amorphous In-Ga-Zn-O (In:Ga:Zn = 1:1:2), H atom (neighbours Zn at 1.64 Å (which has 3 O), Zn at 1.84 Å (4 O); nearest O at 2.31 and 2.56 Å) at an O vacancy with one H 3.6 Å away (charge 0; as H on metal; the missing O was bonded to 1 In, 1 Ga and 2 Zn; the metals nearest to the vacant site are In at 2.0 Å, In at 2.0 Å, Zn at 2.1 Å, Ga at 2.6 Å and Zn at 3.3 Å); HSE06 on r2SCAN geometries (remark: a learned potential made the glass; it may ionize in a larger cell; this form is never the stable one in HSE06); net s spin on the atom (in its PAW sphere): 0.003 electrons
InGaZnO4 (amorphous, low density, 5.53 g/cm³), O atom (neighbours Ga at 1.83 Å (which has 4 O), Zn at 1.98 Å (4 O), Zn at 1.99 Å (4 O), In at 2.35 Å (6 O); 3.59 Å from the defect) at an O vacancy holding one H (charge 0; as H on metal; the missing O was bonded to 1 Ga and 2 Zn; nearest metals Zn at 1.6 Å, Zn at 1.8 Å, Ga at 2.2 Å, Zn at 3.3 Å and Ga at 3.3 Å); DFT (r2SCAN) (remark: a learned potential made the glass; this form is never the stable one in HSE06); net s spin on the atom (in its PAW sphere): 0.005 electrons; net p spin on the atom (in its PAW sphere): 0.039 electrons
amorphous In-Ga-Zn oxide (In:Ga:Zn = 1:4:1), In atom (neighbours O at 2.10, 2.10, 2.12, 2.12 and 2.13 Å; nearest metal Ga at 3.23 Å; 4.43 Å from the defect) at an O vacancy holding one H (charge 0; as H on metal; the missing O was bonded to 3 Ga and 1 Zn; nearest metals Ga at 1.7 Å, Ga at 1.9 Å, Ga at 2.5 Å, Zn at 2.7 Å and Ga at 3.6 Å); HSE06 on r2SCAN geometries (remark: a learned potential made the glass; it may ionize in a larger cell; this form is never the stable one in HSE06); net s spin on the atom (in its PAW sphere): 0.002 electrons; net p spin on the atom (in its PAW sphere): 0.000 electrons; net d spin on the atom (in its PAW sphere): 0.000 electrons
amorphous Ga-Zn-O with Ga:Zn = 2:1, Ga atom (neighbours O at 1.82, 1.87, 1.88 and 1.88 Å; nearest metal Ga at 2.87 Å; 2.18 Å from the defect) at an O vacancy holding two H (charge +1; as H2; the missing O was bonded to 2 Ga and 2 Zn; nearest metals Ga at 2.2 Å, Ga at 2.3 Å, Zn at 2.3 Å, Zn at 2.4 Å and Zn at 3.4 Å); LAK on r2SCAN geometries (remark: a learned potential made the glass; this form is never the stable one in HSE06); net s spin on the atom (in its PAW sphere): 0.001 electrons; net p spin on the atom (in its PAW sphere): 0.001 electrons; net d spin on the atom (in its PAW sphere): 0.002 electrons